Calculations on Ta migration by the vacancy mechanism in Mo2C (space group Pbcn) (on Mo's site, paired with a vacancy of Mo, axes a < c < b) with RPBE on r2SCAN geometries (remark: not checked against measurements; activation energies built on it missed their lab check) yield an activation energy for migration in the [100] direction of 2.60 eV, an upper limit on the migration energy for diffusion in all three dimensions of 2.76 eV and a peak energy of the highest impurity–vacancy exchange step, measured from the most strongly bound impurity–vacancy pair of 2.37 eV.
With PBEsol ΔSCF on r2SCAN geometries, we obtain for Ca on Zr's site next to interstitial F in monoclinic ZrO2 (space group P21/c) (charge -3, atom: Ca with 7 O at 2.25 to 2.48 Å and 1 F at 2.47 Å, part of the defect) (remark: such values missed their lab check, which had only other elements) a Ca 2p core-level shift with respect to Ca_Zr in the -2 charge state of 0.21 eV.
With r2SCAN+rVV10, we obtain for cation-anion co-doped ZrO$_{2}$ (La on 6.25% of metal sites, F on 3.12% of anion sites) in the antipolar orthorhombic Pbca phase (stress-free, one quasi-random Zr30La2O62F2 cell) a unit-cell volume per cation site of 34.46 Å3.
Calculations on gaseous Rh(NH2)2 (name: diamidorhodium) with binary-encounter-Bethe (BEB) theory on G0W0 levels//ωB97X-D3(BJ) (remark: not checked against measurements) yield an ionization rate constant K$_{iz}$ for Maxwellian electrons at T$_{e}$ = 2 eV of 8.7e-16 m³/s, an ionization rate constant K$_{iz}$ for Maxwellian electrons at T$_{e}$ = 3 eV of 5.2e-15 m³/s, an ionization rate constant K$_{iz}$ for Maxwellian electrons at T$_{e}$ = 5 eV of 2.6e-14 m³/s and an ionization rate constant K$_{iz}$ for Maxwellian electrons at T$_{e}$ = 10 eV of 1.1e-13 m³/s.
Calculations on an O vacancy with added 2 F near the interface of monoclinic HfO2(001) on amorphous SiO2 (0.5 Å into the monoclinic HfO2 from interface 2) with HSE (remark: one site in one model; shallow levels aren't counted; includes a wider rearrangement of the stack) yield a stable charge across the gap of monoclinic HfO2 of 0.00 e.
Calculations on a Zn atom (neighbours O at 1.99, 1.99, 2.01 and 2.08 Å; nearest metal Ga at 2.80 Å; 2.92 Å from the defect) at interstitial H (charge +1; as a hydroxyl; nearest metals Ga at 2.5 Å, Ga at 2.5 Å, Zn at 2.9 Å, In at 3.0 Å and In at 4.0 Å) in non-crystalline In–Ga–Zn oxide with [In]:[Ga]:[Zn] = 1:2:1 with LAK ΔSCF on r2SCAN geometries (remark: not checked against measurements; a learned potential made the glass; includes a lasting rearrangement of the glass; without the cell's charged background, about 0.2 eV higher per unit of positive charge) yield a ΔBE(Zn 2p) relative to the Zn mean in the defect-free film of 0.29 eV.
Calculations on an unsupported 6-cation-layer Hf$_{0.5}$Zr$_{0.5}$O$_{2}$ (001) slab cleaved from the monoclinic P21/c phase (Hf and Zr in alternate planes, 2×1 cell, bare, doped with 2 Dy for Hf and 1 O vacancy per 53 Å² cell, dopants in the middle layers) with r2SCAN+rVV10 (remark: not checked against measurements) yield an average bond-vector distortion on doping, cation layer 1 counted from the higher-vacuum-level face of the undoped film of 0.29 Å, an average bond-vector distortion on doping, cation layer 2 counted from the higher-vacuum-level face of the undoped film of 0.48 Å, an average bond-vector distortion on doping, cation layer 3 counted from the higher-vacuum-level face of the undoped film of 0.46 Å, an average bond-vector distortion on doping, cation layer 4 counted from the higher-vacuum-level face of the undoped film of 0.17 Å, an average bond-vector distortion on doping, cation layer 5 counted from the higher-vacuum-level face of the undoped film of 0.08 Å and an average bond-vector distortion on doping, cation layer 6 counted from the higher-vacuum-level face of the undoped film of 0.05 Å.
Calculations on a Zn atom (bonded to 4 O at 1.90 to 2.04 Å) (the higher in coupling of 2 such) in amorphous GaZnO_x (Ga/Zn = 1/1) (defect-free, quenched sample 8) with r2SCAN with semicore states (remark: such values missed their lab check; a learned potential made the glass; the sign means little, as η is near 1) yield a ⁶⁷Zn quadrupolar coupling constant C_Q of 22.0 MHz.
Calculations on Sc incorporated on the Nb sublattice in NbAl$_{3}$ (space group I4/mmm) (rich limits set by the pure elements or spontaneous vacancies, ignoring other compounds) with optB86b-vdW on r2SCAN geometries (remark: not checked against measurements) yield a defect formation energy of dissolved Sc, Nb-rich chemical potentials, bulk Sc reference of 0.40 eV and a defect formation energy of dissolved Sc, Al-rich chemical potentials, bulk Sc reference of -1.28 eV.
Calculations on Be on Ga's site next to a vacancy of N in wurtzite GaN (space group P63mc) (charge +2, Cs symmetry) with r²SCAN yield a ⟨d(Be–N)⟩ over 3 N neighbors of the defect Be of 1.697 Å and a net integrated spin magnetization of 0 Bohr magnetons.
With ωB97M-V//r2SCAN+rVV10, we obtain for SiMe2Cl2 adsorbed on Si(111), with one H on each top Si atom (coverage 0.87 per nm², intact) (remark: not checked against measurements) an electronic adsorption energy ΔE$_{ads}$, exothermic negative of -0.35 eV.
With PBEsol on rescaled r2SCAN geometries, we obtain for an unsupported (100) film with a thickness of 0.5 nm, made of Al$_{2}$Sc (space group Fd$\bar{3}$m) (5 atomic layers, both faces Al-terminated) an electronic density of states at the Fermi energy, N(E$_{F}$) of 0.398 states/(eV atom).
With HSE, we obtain for Ta incorporated on the Si sublattice in zircon (ZrSiO$_{4}$) (remark: this method missed its lab check on levels) a PL band width W(300 K) for hole capture by the 0 state of 0.74 eV.
With r2SCAN+rVV10, we obtain for V-substituted TiO$_{2}$ (rutile phase, 4 V replacing Ti, 1 Ti vacancy, 12 f.u. cell) (lowest arrangement found, stress-free, space group P1) (remark: not checked against measurements; another form of the cell is lower in this method) an effective coordination number of V of 4.1, a greatest distance of any V atom from its ideal site of 0.31 Å and a greatest distance of any O atom from its ideal site of 0.26 Å.
Calculations on an In atom (bonded to 5 O; 2.01 Å from the defect) at an O vacancy with one H 4.0 Å away (charge -1; as H on metal; the missing O was bonded to 4 In; the metals nearest to the vacant site are In at 1.7 Å, In at 1.9 Å, In at 2.0 Å, Zn at 3.7 Å and Ga at 3.8 Å) in non-crystalline In–Ga–Zn oxide with [In]:[Ga]:[Zn] = 4:1:1 with r²SCAN (remark: not checked against measurements; a learned potential made the glass; metals trap two of the electrons, and in HSE06 such forms are almost never as stable as charge +1; without the cell's charged background, about 0.2 eV higher per unit of positive charge; with the core hole its sign may differ) yield an initial-state In 1s core-level binding energy shift relative to the In average in the defect-free film of -0.14 eV and an In 1s binding energy shift in the initial-state approximation, relative to the same atom without the defect of 0.29 eV.
With r2SCAN-D4//ωB97X-D3(BJ), we obtain for the gas-phase dissociative ionization e⁻ + Hf(OMe)4(OMe2) → Hf(OMe)4⁺ + Me2O + 2 e⁻ (remark: not checked against measurements) a thermochemical reaction threshold ΔE(0 K) of 9.22 eV.